formula & space group & system & method & remark & result \\
\hline
rhombohedral Rh (rhodium metal) & R-3m & - & SOGGA & - & density of states within about 0.2 eV of the Fermi level 1.446 states/eV per atom; mean Fermi velocity 4.164 10⁵ m/s \\
rhombohedral Mg2B & R-3m & - & OFR2 & - & density of states within about 0.2 eV of the Fermi level 0.317 states/eV per atom \\
orthorhombic osmium diboride & Pmmn & at 1.5 GPa & rMS-RPBEl & - & density of states within about 0.2 eV of the Fermi level 0.198 states/eV per atom \\
Mo2BSi & P63/mmc & on the lattice of Mo2BGe & r²SCAN+SOC & - & density of states within about 0.2 eV of the Fermi level 0.492 states/eV per atom \\
tetragonal CuTiGeSi & P4/nmm & - & MS-B86bl & - & density of states within about 0.2 eV of the Fermi level 0.492 states/eV per atom \\
Ti3W2V & P4/mmm & - & HSE06 & not the ground state; doubtful: it relaxed to a cell whose proportions differ from the given one's by over 8% & density of states within about 0.2 eV of the Fermi level 0.900 states/eV per atom; shear modulus (Hill average) 41.49 GPa; Young's modulus (Hill average) 115.7 GPa; elastic constant C11 255.2 GPa; elastic constant C12 158.8 GPa; elastic constant C13 128.1 GPa \\
trigonal CV2 & P-3m1 & +3% strain applied along the [0001] axis & PBEsol & - & density of states within about 0.2 eV of the Fermi level 0.500 states/eV per atom; energy relative to the unstrained cell 12.05 meV/atom; uniaxial stress, positive in tension 12.10 GPa \\
D019 Ir3Mo & - & - & LDA & - & density of states within about 0.2 eV of the Fermi level 0.554 states/eV per atom \\
cubic W4ZrSc & F-43m & -0.75% (111) biaxial strain & vdW-DF3-opt2 & - & density of states within about 0.2 eV of the Fermi level 0.669 states/eV per atom; energy relative to the unstrained cell 2.259 meV/atom; mean in-plane stress, positive in tension -2.655 GPa \\
tetragonal CdHf2 & I4/mmm & in the Hf2Sb lattice & HSE06 & - & density of states within about 0.2 eV of the Fermi level 0.683 states/eV per atom; mean Fermi velocity 4.818 10⁵ m/s \\
orthorhombic WZr2Si6 & C222 & - & rVV10 & - & density of states within about 0.2 eV of the Fermi level 0.240 states/eV per atom \\
trigonal AlGa2BSb4 & P3m1 & -1% (0001) biaxial strain & r²SCAN+SOC & - & density of states within about 0.2 eV of the Fermi level 0.026 states/eV per atom; energy relative to the unstrained cell 2.266 meV/atom; mean in-plane stress, positive in tension -1.412 GPa \\
B19 PtV & Pmma & - & PBEsol & doubtful: the average over energy may be far from the value at the Fermi level itself, and can even change the other way & density of states within about 0.2 eV of the Fermi level 0.953 states/eV per atom \\
rhombohedral GaIr3YGd & R3m & at 4 GPa & r2SCAN & - & density of states within about 0.2 eV of the Fermi level 0.509 states/eV per atom; spin polarisation near the Fermi level 2.75 %; largest spin moment on one atom 7.102 μB \\
orthorhombic ZnPd3 & Pmmm & - & r²SCAN+SOC & doubtful: the average over energy may be far from the value at the Fermi level itself, and can even change the other way & density of states within about 0.2 eV of the Fermi level 0.860 states/eV per atom \\
trigonal In3P2As & P-3m1 & -1% strain applied along the [0001] axis & r2SCAN & - & density of states within about 0.2 eV of the Fermi level 0.450 states/eV per atom; Drude plasma energy (mean over directions) 5.898 eV; Drude plasma energy (in the basal plane) 5.935 eV; Drude plasma energy (along c) 5.822 eV; resistivity times mean free path, ρλ (mean over directions) 11.34 10⁻¹⁶ Ω m²; resistivity times mean free path, ρλ (in the basal plane) 11.29 10⁻¹⁶ Ω m² \\
orthorhombic Sc3As2S & Immm & -2% (100) biaxial strain & rSCAN & doubtful: the average over energy may be far from the value at the Fermi level itself, and can even change the other way & density of states within about 0.2 eV of the Fermi level 0.286 states/eV per atom \\
TiNiCuAl & P63mc & - & LDA & - & density of states within about 0.2 eV of the Fermi level 0.565 states/eV per atom \\
trigonal Ni4PdCo & P3m1 & +2.4% strain applied along the [11-20] axis & PBEsol & - & density of states within about 0.2 eV of the Fermi level 1.427 states/eV per atom; spin polarisation near the Fermi level -74.81 %; largest spin moment on one atom 1.767 μB; energy relative to the unstrained cell 5.171 meV/atom; uniaxial stress, positive in tension 5.685 GPa \\
monoclinic BiInS2 & P2/c & in the AlBiS2 lattice & HSE06 & - & density of states within about 0.2 eV of the Fermi level 0.086 states/eV per atom \\
trigonal GaIn2NSb2 & P3m1 & +3% equibiaxial strain in (11-20), other strain components zero & r2SCAN & doubtful: the average over energy may be far from the value at the Fermi level itself, and can even change the other way & density of states within about 0.2 eV of the Fermi level 0.194 states/eV per atom \\
tetragonal Co2VTiAs2 & P-4m2 & - & r²SCAN+rVV10 & - & density of states within about 0.2 eV of the Fermi level 0.420 states/eV per atom; spin polarisation near the Fermi level 92.40 %; largest spin moment on one atom 1.298 μB \\
CaRuAs & P-6m2 & - & PBEsol+SOC & - & density of states within about 0.2 eV of the Fermi level 0.880 states/eV per atom \\
orthorhombic TlPt5 & Cmmm & - & LDA & - & density of states within about 0.2 eV of the Fermi level 0.998 states/eV per atom \\
C54 TiSi2 & Fddd & +2.4% uniaxial strain along [100], other dimensions held & HSEsol & - & density of states within about 0.2 eV of the Fermi level 0.271 states/eV per atom; energy relative to the unstrained cell 8.126 meV/atom; uniaxial stress, positive in tension 7.865 GPa \\
Rh2Cu3 & I4/mmm & - & WC & - & density of states within about 0.2 eV of the Fermi level 1.222 states/eV per atom; spin polarisation near the Fermi level -18.53 %; largest spin moment on one atom 0.406 μB \\
Rb2CrBr4 & I4/mmm & - & PBEsol & - & density of states within about 0.2 eV of the Fermi level 0.126 states/eV per atom; spin polarisation near the Fermi level 100 %; largest spin moment on one atom 3.635 μB \\
tetragonal PbAl4Co5 & P4/mmm & - & LDA & - & density of states within about 0.2 eV of the Fermi level 0.584 states/eV per atom \\
orthorhombic Sb3GaN2As2 & Cmm2 & - & PBEsol & - & density of states within about 0.2 eV of the Fermi level 0.270 states/eV per atom \\
tetragonal InZnY2 & P4/mmm & -1.2% strain applied along the [001] axis & LAK & - & density of states within about 0.2 eV of the Fermi level 0.605 states/eV per atom; mean Fermi velocity 4.002 10⁵ m/s; energy relative to the unstrained cell 0.766 meV/atom; uniaxial stress, positive in tension -0.660 GPa \\
Sc3HfCu2 & P4/mmm & - & PBEsol & - & density of states within about 0.2 eV of the Fermi level 0.913 states/eV per atom; shear modulus (Hill average) 45.73 GPa; Young's modulus (Hill average) 117.5 GPa; elastic constant C11 149.5 GPa; elastic constant C12 58.71 GPa; elastic constant C13 66.68 GPa \\
tetragonal ordered PbGe0.2Sn0.8 & I-4m2 & at 4 GPa & HSE06 & - & density of states within about 0.2 eV of the Fermi level 0.107 states/eV per atom \\